Simulation summary

| Formula | Case | Method | Remark | Length of the reacting Ru–N bond in the transition-state structure [angstrom] | Length of the reacting Ru–C bond in the transition-state structure [angstrom] |
|---|---|---|---|---|---|
| a-SiO2 slab with 4.1 surface OH per nm² | reaction [C7H18NO2Si]* + Ru(tmm)(CO)3 → [C7H18NO2Si]Ru(tmm)(CO)2* + CO (Ru(tmm)(CO)3 = tricarbonyl(trimethylenemethane)ruthenium) at a full inhibitor layer of (3-aminopropyl)triethoxysilane (bound by APTES + H* → SiC7H18NO2* + C2H6O; 1.4 per nm²), less one molecule per cell,, 1.45 nm² periodic slab model | r²SCAN+rVV10 | an unconfirmed saddle; one patch of a glass that a learned potential made; the slab has a lower form | 2.80 | 2.48 |